DFT results

crystal & symmetry & case & method & remark & result \\
\hline
wurtzite GaN & - & $\mathrm{W_{Ga}}$, +3 charge state, 1 × 10²⁰ defects per cm³, excluding scattering by free carriers, isotropic average & r2SCAN + T-matrix and Boltzmann transport & this method missed its lab check on dopants that give free carriers & lattice thermal conductivity at 300 K with defect scattering from the mass difference only 115 W/mK \\
O–Si bond scission of SiO* to O* + Si* over Ir(211) & - & - & r2SCAN+rVV10//rev-vdW-DF2 & the same calculation in rev-vdW-DF2 missed its lab check; the saddle has no imaginary mode on a rigid slab & E$_{a}$ from the adsorbed reactant 1.52 eV; E$_{TS}$ − E(gas-phase reactant) -3.19 eV \\
Cl segregant at the O-terminated Cu(111)/SiO$_{2}$(0001) coincidence interface (SiO$_{2}$ as α-quartz) & - & substitution at the most compressed Cu site, coverage one solute per 0.66 nm², 4 and 1 surface cells matched, relative rotation 0°, SiO$_{2}$ strained 2.8% and 2.8% & DFT (r2SCAN) & not checked against measurements; an idealized interface, with no sites tried inside the SiO2 & ΔE$_{seg}$ (bulk Cu substitutional reference, negative = exothermic segregation) 0.18 eV \\
gas-phase dissociative ionization e⁻ + InMeBr2 → InBr2 + CH3⁺ + 2 e⁻ & - & - & ωB97M-V//ωB97X-D3(BJ) & not checked against measurements & thermodynamic threshold energy at 0 K 12.37 eV \\
amorphous ternary oxide containing indium and gallium in a mole ratio of 1 to 1 & - & O atom (neighbours Ga at 1.86 Å (which has 3 O), In at 2.21 Å (6 O), In at 2.21 Å (6 O), In at 2.40 Å (6 O); 3.1 Å from the defect) at an O vacancy (charge +1; the missing O was bonded to 1 In and 2 Ga; nearest metals Ga at 1.7 Å, In at 1.9 Å, Ga at 2.5 Å, Ga at 3.3 Å and In at 3.4 Å) & DFT (r2SCAN) & not checked against measurements; a learned potential made the glass; this form is never the stable one in HSE06 & ¹⁷O Fermi contact term -25.3 MHz; ¹⁷O hyperfine principal value (smallest in magnitude) -18.1 MHz; oxygen-17 principal hyperfine parameter A of intermediate magnitude -18.3 MHz; largest-magnitude principal component of the oxygen-17 hyperfine interaction -39.4 MHz \\
reaction SiN(C(CH3)(NCH3))(CH3)* → Me-amd* + Si* on Ni/Si-terminated NiSi(111) & - & Me-amd: N,N'-dimethylacetamidinate & harmonic transition-state theory on r2SCAN+rVV10//rev-vdW-DF2 & the same calculation in rev-vdW-DF2 missed its lab check on barriers; the surface itself rearranges & log10 of the forward rate coefficient in s⁻¹ at 200 °C 5.2; log10 of the forward rate coefficient in s⁻¹ at 300 °C 6.5; log10 of the forward rate coefficient in s⁻¹ at 400 °C 7.4; log10 of the reverse rate constant in s⁻¹ at 300 °C, per site at unit coverages 3.8 \\
a-SiO$_{2}$ slab with a trimethylsilyloxy surface density of 2.1/nm² and a surface OH density of 2.1/nm² & - & etch step (*O)3Si(OSi(CH3)3) + HF(g) → (*O)3SiF + Si(CH3)3(OH)(g) (HF replacing OSi(CH3)3), Si site with initial Si-O bond lengths of 1.59, 1.61, 1.65 and 1.65 Å, cleavage of the 1.59 Å bond, 1.45 nm² surface cell & HSE06-D3(BJ)//r2SCAN+rVV10 & not checked against measurements; one patch of a glass that a learned potential made; one site of one small amorphous model & initial-state adsorption energy E$_{ad}$ (negative for binding) -0.40 eV; energy of the separated products relative to the separated reactants 0.26 eV; energy of reaction from infinitely separated reactants to surface-bound products prior to desorption -0.36 eV; energy required to desorb the volatile reaction product 0.62 eV \\
amorphous ternary oxide containing gallium and zinc in a mole ratio of 1 to 5 & - & O atom (neighbours Zn at 1.91 Å (which has 4 O), Zn at 1.97 Å (4 O), Zn at 1.99 Å (4 O), Zn at 2.00 Å (4 O); 2.66 Å from the defect) at interstitial H (charge 0; as H on metal; nearest metals Zn at 1.8 Å, Zn at 1.8 Å, Zn at 2.6 Å, Zn at 2.7 Å and Zn at 3.1 Å) & DFT (r2SCAN) & a learned potential made the glass; the structure isn't a minimum in HSE06; this form is never the stable one in HSE06 & ¹⁷O Fermi contact term -15.0 MHz; ¹⁷O hyperfine principal value (smallest in magnitude) -2.6 MHz; oxygen-17 principal hyperfine parameter A of intermediate magnitude -2.8 MHz; largest-magnitude principal component of the oxygen-17 hyperfine interaction -39.7 MHz \\
Sc(C$_{2}$H$_{4}$)Cl$_{2}$* on Al/Sc-terminated Al$_{3}$Sc(111) & - & - & optB88-vdW//rev-vdW-DF2 & the same calculation in rev-vdW-DF2 missed its lab check & formation energy w.r.t. Sc(s) + CH$_{4}$(g) + HCl(g) + H$_{2}$(g) -3.67 eV \\
the reaction RuF4* → RuF3* + F* on Al-terminated RuAl(100) precovered with 5.6 CH3 per nm² & - & 1.07 nm² cell & harmonic transition-state theory on optB88-vdW//rev-vdW-DF2 & the same calculation in rev-vdW-DF2 missed its lab check on clean surfaces' barriers; the layer rearranges into a higher form than its reference, and a lower one may exist & log10 of the forward rate coefficient in s⁻¹ at 200 °C 6.5; log10 of the forward rate coefficient in s⁻¹ at 300 °C 7.7; log10 of the forward rate coefficient in s⁻¹ at 400 °C 8.6; log10 of the reverse rate constant in s⁻¹ at 300 °C, per site at unit coverages -3.3 \\
H$_{3}$PO$_{4}$-promoted hydrolytic cleavage of the Si–N bond of Si(OSiH$_{3}$)(NH$_{2}$)$_{2}$-NHSiH$_{3}$ (a cluster representing silicon oxynitride) in water & - & 3 additional explicit water molecules, 1 M etchant, associative mechanism & B3LYP-D4/C-PCM & this method missed its lab check; probably overstates the barrier, as another protonated group would leave first; ωB97M-V's Si-N barriers are far below those from measured etch rates & increase in Gibbs energy at 25 °C across the pair of points setting the barrier in ωB97M-V 69.3 kJ mol⁻¹ \\
monoclinic (P21/c) Hf$_{0.5}$Zr$_{0.5}$O$_{2}$ with Gd on 3.12% of cation sites and F on 1.56% of anion sites & - & σ = 0, single SQS configuration, Zr$_{16}$Hf$_{15}$GdO$_{63}$F & DFT (PBEsol) & not checked against measurements & orientationally averaged ε$_{∞}$ 5.08 \\
gas-phase ion-pair formation e⁻ + NiCp(allyl) → Ni(allyl)⁺ + Cp⁻ + e⁻ & - & - & ωB97M-V//ωB97X-D3(BJ) & not checked against measurements & thermodynamic threshold energy at 0 K 8.69 eV \\
the reaction SiHF* → SiH* + F* on Mo(110) & - & - & RPBE//rev-vdW-DF2 & not checked against measurements & reaction energy E$_{rxn}$, non-interacting separate adsorbates 0.28 eV \\
bare copper(111) & - & reaction CF3C2H4SH → C3H4F3S* + H* (by S-H scission), supercell area of 0.88 nm² & RPBE//r2SCAN+rVV10 & not checked against measurements & reaction energy from the separated reactants to the adsorbed products, with the surface annealed -0.22 eV \\
amorphous InGaZnO4 (cooled at 270 K/ps) & - & O atom (bonded to 2 In and 2 Zn; 3.73 Å from the defect) at an O vacancy holding two H (charge +2; as one H on metal and a hydroxyl; the missing O was bonded to 2 In and 1 Ga; nearest metals Ga at 1.8 Å, In at 2.4 Å, Zn at 2.9 Å, In at 3.0 Å and In at 3.7 Å) & LAK on r2SCAN geometries & such values missed their lab check; a learned potential made the glass & nuclear quadrupole coupling constant C_Q of ¹⁷O 4.88 MHz \\
Zn-Si co-doped wurtzite Al$_{0.75}$Sc$_{0.25}$N with 2.08% Zn and 2.08% Si on the cation sites & - & σ = 0, single SQS configuration, Al$_{34}$Sc$_{12}$SiZnN$_{48}$ & DFT (r2SCAN) & - & ε$_{⊥}$^S (static, E ⊥ c) 9.18; static relative permittivity ε$_{r}$ along c at constant strain 11.98 \\
gas-phase reaction Al(C2H5)2Cl → AlH(C2H5)Cl + C2H4 & - & - & RPBE//PBE0-D3(BJ) & the same calculation in ωB97M-V missed its lab check & enthalpy of reaction at 298 K 102.0 kJ mol⁻¹ \\
the gas-phase dissociative ionization e⁻ + ZnCl2(py) → ZnCl2⁺ + pyridine + 2 e⁻ & - & py: pyridine & r2SCAN-D4//ωB97X-D3(BJ) & not checked against measurements & thermodynamic threshold energy at 0 K 12.38 eV \\
clean Si(100)-p(2×2) with buckled dimers & - & I atom (in I3Ti; bonded to Ti) of reacted TiI4 (split into I3Ti (on Si) and I (on Si)), surface coverage 0.85 nm⁻² & PBEsol ΔSCF on r2SCAN+rVV10 geometries & not checked against measurements; other products may be lower; less sure, as electrons probably drifted into a level that the hole pulls down & core-level I 3d5/2 binding-energy shift (relative to I bonded to Ti in gaseous titanium tetraiodide) -1.59 eV \\
wurtzite AlN & P63mc & Al on N's site, charge 0, spin 1, about C3v symmetry, nucleus: Al with 3 N at 1.86 to 1.87 Å and 1 Al at 2.32 Å, 2.32 Å from the atom with the most spin, mean of 3 alike & DD-PBE0 on HSE06 geometries & - & ²⁷Al quadrupolar coupling constant 5.94 MHz; atomic spin population (Voronoi partitioning) 0.221 electrons \\
gaseous SiHBrI2 & - & name: bromodiiodosilane & ωB97X-D3(BJ) & - & zero-point energy 0.334 eV; lowest vibrational frequency in the harmonic approximation 79 1/cm; harmonic wavenumber of the highest-frequency mode 2310 1/cm \\
non-crystalline In–Ga–Zn oxide with [In]:[Ga]:[Zn] = 2:2:1 & - & Ga atom (bonded to 4 O; 3.55 Å from the defect) at interstitial H (charge -1; as a hydroxyl; nearest metals Zn at 2.6 Å, In at 2.7 Å, In at 2.8 Å, In at 3.0 Å and Ga at 3.2 Å) & DFT (r2SCAN) & not checked against measurements; a learned potential made the glass; metals trap two of the electrons, and in HSE06 such forms are almost never as stable as charge +1; includes a lasting rearrangement of the glass; without the cell's charged background, about 0.2 eV higher per unit of positive charge; with the core hole its sign may differ & Ga 1s binding energy shift in the initial-state approximation, relative to the Ga mean in the pristine film -0.13 eV; initial-state ΔBE(Ga 1s) vs. the same atom without the defect -0.13 eV \\
SiBrCH$_{3}$(ads) → CH$_{3}$(ads) + SiBr(ads) on hexagonal MoSi$_{2}$(10$\bar{1}$1) (Si termination) & - & - & harmonic transition-state theory on rev-vdW-DF2 & this method missed its lab check on barriers & log10 of the forward rate coefficient in s⁻¹ at 200 °C 0.3; log10 of the forward rate coefficient in s⁻¹ at 300 °C 2.5; log10 of the forward rate coefficient in s⁻¹ at 400 °C 4.0; log10 of the reverse rate constant in s⁻¹ at 300 °C, per site at unit coverages 0.6 \\
the reaction CH3NCH2* → CH3NCH* + H* on Si-terminated TaSi2(10-12) & - & - & rev-vdW-DF2 & - & length of the breaking C-H bond in the transition state 1.52 Å; magnitude of the imaginary frequency at the transition state in the rigid-slab approximation 870 1/cm; q$_{Bader}$(ads) at the TS -1.53 e; ZPVE correction to the forward barrier height -0.15 eV \\
dissociative attachment process e + SnCl$_{2}$(OH)$_{2}$ → Cl + SnCl(OH)$_{2}$⁻ in the gas phase & - & - & CCSD(T)//ωB97X-D3(BJ) & not checked against measurements & thermodynamic threshold energy at 0 K 0.21 eV \\
bare ruthenium(0001) & - & reaction Hf(MeCp)2Me(OMe) → Hf(MeCp)2(OMe)* + Me* (Hf(MeCp)2Me(OMe) = methoxo(methyl)bis(methylcyclopentadienyl)hafnium) at a full inhibitor layer of bis(dimethylamino)dimethylsilane (bound by SiMe2(NMe2)2 → SiC6H17N2* + ½ H2; 1.9 per nm²), supercell area of 1.57 nm² & r2SCAN+rVV10 & not checked against measurements; an unconfirmed saddle; the inhibitors move aside, over an unknown barrier & E$_{TS}$ − E(separated reactants) 0.90 eV; activation barrier relative to the adsorbed state 1.72 eV; change in transition-state energy due to the inhibitor (inhibited − uninhibited, most favorable site on each) 2.61 eV \\
TaO(OH)$_{3}$(H$_{2}$O)$_{2}$ + C$_{3}$H$_{4}$O$_{4}$ = Ta(C$_{3}$H$_{2}$O$_{4}$)(OH)$_{3}$(H$_{2}$O) + 2 H$_{2}$O (aqueous) & - & ligand, in any protonation state: malonate & PBE0-D3(BJ)/SMD//B3LYP-D4 with 12 explicit outer waters & not checked against measurements, and ωB97M-V/SMD's mean absolute error on binding constants is 1.8 log units & decadic logarithm of K$_{eq}$ at 25 °C 5.9 \\
CH2CCHCHCHCHCHCH adsorbed on Al-terminated θ-CuAl2(001) & - & - & r2SCAN+rVV10//rev-vdW-DF2 & the same calculation in rev-vdW-DF2 missed its lab check & formation energy relative to CH$_{4}$(g) and H$_{2}$(g) 8.83 eV \\
bromellite (BeO) & - & $\mathrm{Mg_{Be}}$, defect charge -2, concentration 1e20 cm⁻³, carrier-phonon scattering not included & r2SCAN + T-matrix and Boltzmann transport & this method missed its lab check on dopants that give free carriers; the defect's scattering is probably a little low & phonon thermal conductivity normal to the c-axis at 300 K 81.9 W/mK; lattice thermal conductivity along the c axis at 300 K 96.7 W/mK \\
dissociation step *Rh(CH$_{2}$CHCH$_{2}$)$_{2}$ → *Rh(CH$_{2}$CHCH$_{2}$) + *CH$_{2}$CHCH$_{2}$ on the (110) facet of RhAl terminated by both Al and Rh & - & - & r2SCAN+rVV10//rev-vdW-DF2 & this method puts whole depositions too far uphill & reaction energy E$_{rxn}$, non-interacting separate adsorbates 0.16 eV \\
Gd_Hf + V_O complex at the (010)-plane 180° domain wall in Pca2₁ orthorhombic Hf$_{0.5}$Zr$_{0.5}$O$_{2}$ & - & with the tetragonal pattern reversed and the polar layers in register, which is locally Pbca, cations ordered in planes that alternate along c, charge +1, defect at (0, 0, 0) and (0.25, -0.25, -0.25) of the non-polar parent's cell, 3-fold O site, one defect per 53 Å² of wall & PBEsol on r2SCAN+rVV10 geometries & not checked against measurements; the defect partly reverses its neighbours; the defect changes its form as the wall passes; the defect's form is only metastable; uncorrected for its images' field, which can attract the wall & unsigned energy difference of the defect between the two domains 0.218 eV \\